Ni3In (Pm-3m), V substituting for In, 1 in 8
functional: PBEsol+DMFT
largest lasting moment of a d shell in the paramagnet: 0.170 μB
largest instantaneous moment of a d shell: 1.897 μB

Ga6As5Sb (Pm), neutral Ga vacancy (site 6 of 6), 48-atom cell, from the pure elements
functional: DFT-LDA
remark: doubtful: it includes the strain energy of another functional's geometry
formation energy: 2.72 eV

La₂Rh₃GaSi₄ (P4̄m2, No. 115), neutral point defect Siᵢ, relative to the pure elements, supercell of 30 atoms
functional: GGA-PBEsol
formation energy: 1.44 eV

RuNi₄Al₅ (P4/mmm, No. 123), (110)-oriented surface, film thickness 4.1 Å
functional: HSE06 hybrid DFT
theoretical band gap: 0.00 eV

Ga2Al3P4As (Imm2)
functional: GGA-PBEsol
formation energy: -0.47 eV per atom

WPt4 (C2/m), Cu substituting for Pt, 1 in 24
functional: r2SCAN meta-GGA
substitution energy: 0.00 eV

Pt₄Pd₃Sb (I4/mmm, No. 139)
functional: PET-OMat-S (machine-learned potential)
lowest optical phonon at the zone centre (negative if imaginary): 64.48 cm⁻¹

Ti₂PdAl₈ (P4/mmm, No. 123), neutral point defect Ti_Pd, relative to the pure elements, supercell of 44 atoms
functional: r2SCAN meta-GGA
remark: doubtful
formation energy: 2.94 eV

Nb₂WMoS₈ (Pm, No. 6), point defect Bi_Nb (site 1 of 2), 1 out of 4
functional: r²SCAN+D3(BJ)
density of states within about 0.4 eV of the Fermi level: 0.346 states/eV per atom

NaLaTi₂O₆ (R3, No. 146), neutral point defect Ti_Na, 40-atom simulation cell
functional: DFT-LDA
theoretical widest gap near the Fermi level: 2.131 eV
theoretical gap between filled and empty levels: 0.000 eV

Pd₂MnTe₄ (I4₁/amd, No. 141), point defect Sb_Te, 1 out of 16
functional: MACE-MPA-0 (machine-learned potential)
substitution energy: 0.26 eV

Fr2PtI6, (111) film, about 13 Å thick (on the ordered crystal's own axes), with Rb for the outermost Fr
functional: GGA-PBEsol
mean distance to the nearest neighbour: 2.940 Å
height between the outermost atoms: 9.653 Å
distance from a replaced site to the nearest atom of the rest of the film: 3.724 Å

FeCo6Ni5 (Immm), (001) surface, 10.3 Å film
functional: r2SCAN meta-GGA
surface energy: 2.45 J/m²

FeRh₂Al₃ (P4/mmm, No. 123), (110)-oriented surface, film thickness 8.3 Å
functional: HISS
remark: doubtful
work function: 4.87 eV

SrCuNiF₆ (C2, No. 5), neutral point defect Fᵢ, 27-atom simulation cell
functional: r²SCAN+rVV10
net spin moment of the cell: 10 μB
largest spin moment on one atom: 1.875 μB

MgMoN₂ (P6₃/mmc, No. 194), point defect Y_Mg, 1 out of 8
functional: CAM-B3LYP
remark: doubtful
theoretical widest gap near the Fermi level: 1.343 eV
net spin moment of the cell: 0.500 μB
largest spin moment on one atom: 0.119 μB

CsNaPH (P3m1, No. 156), point defect Ca_Na, 1 out of 9
functional: GGA-PBEsol
net spin moment of the cell: 0.926 μB

CaZnAl (C2/m, No. 12)
functional: GGA-PBEsol
density of states within about 0.4 eV of the Fermi level: 0.478 states/eV per atom

Ca₅As₄P₄ (C2/m, No. 12), (010)-oriented surface, film thickness 12.1 Å
functional: HSE06 hybrid DFT
theoretical smallest direct gap: 2.006 eV

Ba₂Ru₇O₁₈ (P1̄, No. 2), point defect Sn_Ru (site 4 of 4), 1 out of 7
functional: GGA-PBEsol
remark: doubtful
substitution energy: -1.43 eV

CdZn2Se3, neutral Zn-on-Cd antisite in a sheet, 36-atom cell, from the pure elements
functional: PET-OMat-S (machine-learned potential)
formation energy: -0.31 eV

LaBi₂Sb₂ (Cmcm, No. 63), (100)-oriented surface, film thickness 9.0 Å
functional: PET-OMat-S (machine-learned potential)
surface energy: 0.46 J/m²

Co₂HfGe₂ (Fmmm, No. 69)
functional: HSE06 hybrid DFT
theoretical band gap: 0.00 eV

La₅Al₂Sn (I4/mcm, No. 140), neutral point defect Vac_La (14-fold site), 32-atom simulation cell
functional: HSE06 hybrid DFT
density of states within about 0.4 eV of the Fermi level: 0.793 states/eV per atom

Ti₃GaO₆ (R3, No. 146)
functional: GGA-PBEsol
formation energy: -2.67 eV per atom

FeZn₂ (Cmcm, No. 63), (001)-oriented surface, film thickness 4.2 Å
functional: r2SCAN meta-GGA
surface energy: 1.33 J/m²

LiRuPb₂O₆ (P2₁/c, No. 14), point defect Cl_O (site 3 of 3), 1 out of 24
functional: GGA-PBEsol
density of states within about 0.4 eV of the Fermi level: 0.372 states/eV per atom
spin polarisation near the Fermi level: 12.89 %
net spin moment of the cell: 4.084 μB
largest spin moment on one atom: 0.704 μB

Ga₄Se₃S (Pmc2₁, No. 26), neutral point defect Vac_Ga (site 2 of 4), 32-atom simulation cell
functional: r²SCAN+rVV10
remark: doubtful: the moment doesn't fit the electron count, so bands are partly filled on this k-mesh
net spin moment of the cell: 0.703 μB
largest spin moment on one atom: 0.166 μB

spinel Mg₂VO₄
functional: GGA-PBEsol
density of states within about 0.4 eV of the Fermi level: 0.369 states/eV per atom
spin polarisation near the Fermi level: 99.85 %
largest spin moment on one atom: 0.956 μB

HfTa2Te6 (C2/m), sheet, 2 layers
functional: r²SCAN+D3(BJ)
mean distance to the nearest neighbour: 2.797 Å
height between the outermost atoms: 10.54 Å
mean spacing of the layers: 6.820 Å

Co₂AgCu (R3m, No. 160), (112̄0)-oriented surface, film thickness 6.5 Å
functional: r2SCAN meta-GGA
net magnetic moment: 0.95 μB per atom

PtNi₃Al₄ (I4/mmm, No. 139), neutral point defect Vac_Al, 32-atom simulation cell
functional: r2SCAN meta-GGA
mean outward shift of the defect site's first shell of neighbours: -0.022 Å
largest shift of a host atom: 0.079 Å